DFT results

| crystal | system | functional | remark | minimum segregation energy over all sites, relative to a substitutional site in bulk Ir (negative if bound) [eV] |
|---|---|---|---|---|
| Ta at the Ir/TiN coincidence phase boundary with (111) planes facing each other and N-terminated TiN | one solute atom per 1.02 nm², with TiN strained 0.8% and 0.8% to fit a 16:13 surface-cell match at 13.9° rotation | GGA-PBEsol | not checked against measurements; an idealized interface, with no sites tried inside the TiN | -1.75 |